Computed values

Task: estimate the band alignment (HSE06, as a correction to r2SCAN+rVV10) result for a monoclinic Ag1 P3 Si2(13-3) slab (Cc).
Answer: HSE06 driving force for photocatalytic H₂ evolution at pH 7 -0.56 eV, depth of the valence band edge below the water oxidation level at pH 7 with the HSE06 hybrid functional 0.20 eV and limiting overpotential available for splitting neutral water on the most stable crystal face at the HSE06 level -0.56 eV

Q: What does band alignment (HSE06, as a correction to r2SCAN+rVV10) give for a hexagonal Mo1 Se2(0001) slab (P6₃/mmc)?
A: The HSE06 driving force for photocatalytic H₂ evolution at pH 7 is 0.00 eV, the depth of the valence band edge below the water oxidation level at pH 7 with the HSE06 hybrid functional is -0.10 eV and the limiting overpotential available for splitting neutral water on the most stable crystal face at the HSE06 level is -0.10 eV.